First-principles data

| Formula | Symmetry | Theory | Result |
|---|---|---|---|
| Zn5Ga | Amm2 | r2SCAN | ⟨q_Bader⟩(Zn) 0.02 e; ⟨q_Bader⟩(Ga) -0.10 e |
| SrNiSn2 | Pnma | r2SCAN | ⟨q_Bader⟩(Sr) 1.37 e; ⟨q_Bader⟩(Ni) -0.59 e; ⟨q_Bader⟩(Sn) -0.39 e |
| C16H18Cu3N2O18P4 | No. 2 | r2SCAN+rVV10 | ⟨q_Bader⟩(N) -1.37 e; ⟨q_Bader⟩(H) 0.28 e; ⟨q_Bader⟩(Cu) 1.28 e; ⟨q_Bader⟩(C) 0.27 e; ⟨q_Bader⟩(P) 3.62 e; ⟨q_Bader⟩(O) -1.39 e |
| Tl8NpSe6 | No. 148 | r2SCAN+rVV10 | ⟨q_Bader⟩(Tl) 0.46 e; ⟨q_Bader⟩(Np) 1.86 e; ⟨q_Bader⟩(Se) -0.92 e |
| LuY3S4 | No. 12 | r2SCAN | ⟨q_Bader⟩(Lu) 1.76 e; ⟨q_Bader⟩(Y) 1.70 e; ⟨q_Bader⟩(S) -1.72 e |
| Mg2Al3Sn | No. 166 | r2SCAN | ⟨q_Bader⟩(Mg) 1.50 e; ⟨q_Bader⟩(Al) -0.38 e; ⟨q_Bader⟩(Sn) -1.86 e |
| C12H12BBrCdN8 | No. 85 | r2SCAN+rVV10 | ⟨q_Bader⟩(Cd) 1.26 e; ⟨q_Bader⟩(B) 2.32 e; ⟨q_Bader⟩(C) 0.61 e; ⟨q_Bader⟩(N) -1.44 e; ⟨q_Bader⟩(H) 0.11 e; ⟨q_Bader⟩(Br) -0.72 e |
| KPrPdO3 | No. 12 | r2SCAN | ⟨q_Bader⟩(K) 0.82 e; ⟨q_Bader⟩(Pr) 2.16 e; ⟨q_Bader⟩(Pd) 0.75 e; ⟨q_Bader⟩(O) -1.24 e |
| KLiCdSe2 | No. 156 | r2SCAN+rVV10 | ⟨q_Bader⟩(K) 0.80 e; ⟨q_Bader⟩(Li) 0.88 e; ⟨q_Bader⟩(Cd) 0.73 e; ⟨q_Bader⟩(Se) -1.21 e |
| Zr2WZn | No. 123 | r2SCAN | ⟨q_Bader⟩(Zr) 1.19 e; ⟨q_Bader⟩(W) -1.41 e; ⟨q_Bader⟩(Zn) -0.98 e |
| La3Ni2Cu2Ge2Si2 | No. 71 | r2SCAN | ⟨q_Bader⟩(La) 1.53 e; ⟨q_Bader⟩(Ni) -0.63 e; ⟨q_Bader⟩(Cu) -0.31 e; ⟨q_Bader⟩(Ge) -0.89 e; ⟨q_Bader⟩(Si) -0.48 e |
| Ni2Rh3Pt8 | No. 2 | r2SCAN | ⟨q_Bader⟩(Ni) 0.49 e; ⟨q_Bader⟩(Rh) 0.17 e; ⟨q_Bader⟩(Pt) -0.19 e |